Computed values

When a hydrogen–titanium defect pair (Hᵢ–Ti_{Hf}) in m-hafnium oxide (total spin moment of 0 μB in the -1 charge state and 1 μB in the -2 charge state, with a metastable structure in the -2 charge state) is calculated with r2SCAN meta-GGA (remark: one charge is never the lowest (negative U); the pair isn't bound at some charges; this method missed its lab check), the (−2/−1) level relative to the valence band maximum is 3.86 eV and the (−2/−1) level's depth below the conduction band minimum is 0.72 eV.
We ran DD-r2SCAN on a tin–boron defect pair (Sn_{Si}–B_{Si}) in alpha-quartz silica (space group #154) (lowest-energy configuration for each charge state) (remark: not checked against measurements) and found that its (−1/0) level relative to the valence band maximum is 3.62 eV, its linear pressure coefficient of ε(0/-1) − E_VBM is -2 meV/GPa and its pressure derivative of the (0/-1) level depth below the conduction-band minimum is 131 meV/GPa.
We ran DD-r2SCAN on a tungsten interstitial defect (Wᵢ) in sapphire (alumina) (spin state with total moment 0 μB for defect charge +4 and 1 μB for defect charge +3) (remark: the same atoms are lower as another defect; one charge is never the lowest (negative U); the spin is unsure; a lower electronic state was found; it has rearranged away from the named sites) and found that its (+3/+4) level relative to the valence band maximum is 3.98 eV and its (+3/+4) level's depth below the conduction band minimum is 6.17 eV.
When vanadium at the silicon position complexed with gallium at the silicon position in 4H-silicon carbide (at the h site of Si and the k site of Si, spin moment 0 μB in charge state 0 and 1 μB in charge state -1) is calculated with DD-r2SCAN, the (−1/0) level relative to the valence band maximum is 1.68 eV and the (−1/0) level's depth below the conduction band minimum is 1.82 eV.
When a chromium–aluminum defect pair (Crᵢ–Al_{Si}) in silicon-I (spin state with total moment 4 μB for defect charge +1 and 5 μB for defect charge 0) is calculated with DD-r2SCAN, the (0/+1) level relative to the valence band maximum is 0.27 eV and the (0/+1) level's depth below the conduction band minimum is 0.88 eV.
We ran DD-r2SCAN on a hydrogen–oxygen defect pair (Hᵢ–O_{N}) in wurtzite aluminum nitride (spin state with total moment 1 μB for defect charge +1 and 0 μB for defect charge 0) (remark: one charge is never the lowest (negative U)) and found that its (0/+1) level relative to the valence band maximum is 1.95 eV and its (0/+1) level's depth below the conduction band minimum is 4.69 eV.
When S on O's site in α-Ga2O3 (space group R-3c) is calculated with DD-RSH-CAM (remark: the host's gap may be too wide), the (0/+4) level relative to the valence band maximum is 2.87 eV and the (0/+4) level's depth below the conduction band minimum is 3.02 eV.
We ran DD-r2SCAN on Sc on Sn's site in rutile SnO2 (space group P42/mnm) (in its lowest form at each charge) (remark: not checked against measurements) and found that its (0/+1) level relative to the valence band maximum is 0.95 eV, its linear pressure coefficient of ε(+1/0) − E_VBM is -7 meV/GPa and its pressure derivative of the (+1/0) level depth below the conduction-band minimum is 60 meV/GPa.
We ran r2SCAN meta-GGA on Mg on C's site next to a vacancy of C in C (space group Fd-3m) (net spin 1 μB at charge +1 and 0 μB at charge 0) (remark: the spin is unsure; may be a broken-symmetry spin state; this method missed its lab check) and found that its (0/+1) level relative to the valence band maximum is 0.06 eV and its (0/+1) level's depth below the conduction band minimum is 4.29 eV.